DFT results

compound, space group, case, theory, result
tristrontium aluminate (Sr₃Al₂O₆), I4/mmm, biaxially strained by +1.2% in the (100) plane, LAK, conduction-band effective mass 0.62 m₀
MgP₄O₈, P1̄, -, HSE06, computed minimum direct band gap 2.013 eV; median of the energy distribution of optical transitions 9.559 eV